First-principles data

r²SCAN+rVV10 run on amorphous hafnium lanthanum oxynitride (La/(Hf+La) = 0.26, N/(N+O) = 0.27) (remark: a learned potential made the glass) finished: constant-volume specific heat (harmonic approximation, 100 K) = 0.123 J/(g K), constant-volume specific heat (harmonic approximation, 150 K) = 0.175 J/(g K), constant-volume specific heat (harmonic approximation, 200 K) = 0.215 J/(g K), constant-volume specific heat (harmonic approximation, 250 K) = 0.245 J/(g K), constant-volume specific heat (harmonic approximation, 300 K) = 0.266 J/(g K), constant-volume specific heat (harmonic approximation, 400 K) = 0.293 J/(g K)
r2SCAN meta-GGA run on Co0.63Ni0.23Nb0.14 glass (remark: a learned potential made the glass) finished: constant-volume specific heat (harmonic approximation, 500 K) = 0.381 J/(g K), constant-volume specific heat (harmonic approximation, 600 K) = 0.384 J/(g K)
r²SCAN+rVV10 run on amorphous hafnium zirconium oxynitride (Zr/(Hf+Zr) = 0.47, N/(N+O) = 0.25) (remark: a learned potential made the glass) finished: constant-volume specific heat (harmonic approximation, 100 K) = 0.132 J/(g K), constant-volume specific heat (harmonic approximation, 150 K) = 0.199 J/(g K), constant-volume specific heat (harmonic approximation, 200 K) = 0.251 J/(g K), constant-volume specific heat (harmonic approximation, 250 K) = 0.290 J/(g K), constant-volume specific heat (harmonic approximation, 300 K) = 0.319 J/(g K), constant-volume specific heat (harmonic approximation, 400 K) = 0.355 J/(g K)
r²SCAN+rVV10 run on amorphous Hf0.46Al0.3Si0.24O1.85 (remark: a learned potential made the glass) finished: constant-volume specific heat (harmonic approximation, 100 K) = 0.142 J/(g K), constant-volume specific heat (harmonic approximation, 150 K) = 0.222 J/(g K), constant-volume specific heat (harmonic approximation, 200 K) = 0.288 J/(g K), constant-volume specific heat (harmonic approximation, 250 K) = 0.341 J/(g K), constant-volume specific heat (harmonic approximation, 300 K) = 0.383 J/(g K), constant-volume specific heat (harmonic approximation, 400 K) = 0.440 J/(g K)
r²SCAN+rVV10 run on amorphous Hf0.59Sc0.17Zr0.15Si0.09O1.92 (remark: a learned potential made the glass) finished: constant-volume specific heat (harmonic approximation, 500 K) = 0.402 J/(g K), constant-volume specific heat (harmonic approximation, 600 K) = 0.417 J/(g K)
r²SCAN+rVV10 run on amorphous In0.39Zn0.36Sn0.25Ox (remark: a learned potential made the glass) finished: constant-volume specific heat (harmonic approximation, 100 K) = 0.182 J/(g K), constant-volume specific heat (harmonic approximation, 150 K) = 0.261 J/(g K), constant-volume specific heat (harmonic approximation, 200 K) = 0.322 J/(g K), constant-volume specific heat (harmonic approximation, 250 K) = 0.366 J/(g K), constant-volume specific heat (harmonic approximation, 300 K) = 0.397 J/(g K), constant-volume specific heat (harmonic approximation, 400 K) = 0.436 J/(g K)
r²SCAN+rVV10 run on amorphous silicon aluminum oxynitride (Al/(Si+Al) = 0.24, N/(N+O) = 0.16) (remark: a learned potential made the glass) finished: constant-volume specific heat (harmonic approximation, 100 K) = 0.237 J/(g K), constant-volume specific heat (harmonic approximation, 150 K) = 0.394 J/(g K), constant-volume specific heat (harmonic approximation, 200 K) = 0.528 J/(g K), constant-volume specific heat (harmonic approximation, 250 K) = 0.642 J/(g K), constant-volume specific heat (harmonic approximation, 300 K) = 0.738 J/(g K), constant-volume specific heat (harmonic approximation, 400 K) = 0.881 J/(g K)
r²SCAN+rVV10 run on amorphous Hf0.66Al0.34O1.83 (remark: a learned potential made the glass) finished: constant-volume specific heat (harmonic approximation, 500 K) = 0.395 J/(g K), constant-volume specific heat (harmonic approximation, 600 K) = 0.411 J/(g K)
r²SCAN+rVV10 run on amorphous Zr37Al34Ta29 oxide (remark: a learned potential made the glass) finished: constant-volume specific heat (harmonic approximation, 100 K) = 0.155 J/(g K), constant-volume specific heat (harmonic approximation, 150 K) = 0.245 J/(g K), constant-volume specific heat (harmonic approximation, 200 K) = 0.318 J/(g K), constant-volume specific heat (harmonic approximation, 250 K) = 0.374 J/(g K), constant-volume specific heat (harmonic approximation, 300 K) = 0.417 J/(g K), constant-volume specific heat (harmonic approximation, 400 K) = 0.474 J/(g K)
r2SCAN meta-GGA run on amorphous Zr0.72Ti0.18N0.1 (remark: a learned potential made the glass; some cells are partly ordered) finished: constant-volume specific heat (harmonic approximation, 500 K) = 0.320 J/(g K), constant-volume specific heat (harmonic approximation, 600 K) = 0.322 J/(g K)
r²SCAN+rVV10 run on amorphous MgAl2O4 (remark: a learned potential made the glass) finished: constant-volume specific heat (harmonic approximation, 500 K) = 1.04 J/(g K), constant-volume specific heat (harmonic approximation, 600 K) = 1.09 J/(g K)
r²SCAN+rVV10 run on amorphous Al45Y24Si19Hf12 oxide (remark: a learned potential made the glass) finished: constant-volume specific heat (harmonic approximation, 100 K) = 0.187 J/(g K), constant-volume specific heat (harmonic approximation, 150 K) = 0.298 J/(g K), constant-volume specific heat (harmonic approximation, 200 K) = 0.390 J/(g K), constant-volume specific heat (harmonic approximation, 250 K) = 0.464 J/(g K), constant-volume specific heat (harmonic approximation, 300 K) = 0.521 J/(g K), constant-volume specific heat (harmonic approximation, 400 K) = 0.600 J/(g K)
r²SCAN+rVV10 run on amorphous As0.36S0.33Se0.31 (remark: a learned potential made the glass) finished: constant-volume specific heat (harmonic approximation, 500 K) = 0.391 J/(g K), constant-volume specific heat (harmonic approximation, 600 K) = 0.394 J/(g K)
r2SCAN meta-GGA run on amorphous Ni81B19 (remark: a learned potential made the glass) finished: constant-volume specific heat (harmonic approximation, 100 K) = 0.227 J/(g K), constant-volume specific heat (harmonic approximation, 150 K) = 0.321 J/(g K), constant-volume specific heat (harmonic approximation, 200 K) = 0.377 J/(g K), constant-volume specific heat (harmonic approximation, 250 K) = 0.413 J/(g K), constant-volume specific heat (harmonic approximation, 300 K) = 0.436 J/(g K), constant-volume specific heat (harmonic approximation, 400 K) = 0.462 J/(g K)
r²SCAN+rVV10 run on amorphous aluminum zirconium oxynitride (Zr/(Al+Zr) = 0.06, N/(N+O) = 0.12) (remark: a learned potential made the glass) finished: constant-volume specific heat (harmonic approximation, 500 K) = 0.947 J/(g K), constant-volume specific heat (harmonic approximation, 600 K) = 0.997 J/(g K)
r²SCAN+rVV10 run on amorphous Si0.74P0.26O2.13 (remark: a learned potential made the glass; the cells have voids) finished: constant-volume specific heat (harmonic approximation, 100 K) = 0.267 J/(g K), constant-volume specific heat (harmonic approximation, 150 K) = 0.414 J/(g K), constant-volume specific heat (harmonic approximation, 200 K) = 0.538 J/(g K), constant-volume specific heat (harmonic approximation, 250 K) = 0.643 J/(g K), constant-volume specific heat (harmonic approximation, 300 K) = 0.731 J/(g K), constant-volume specific heat (harmonic approximation, 400 K) = 0.868 J/(g K)